Formula	Space group	Case	Theory	Energy of substitution [eV]
CInSc3	R-3m	B incorporated on the C sublattice, sublattice concentration 1/7	PBEsol	1.71
Ga2S4Sb	I4/m	As incorporated on the Sb sublattice, sublattice concentration 1/4	PBEsol	0.51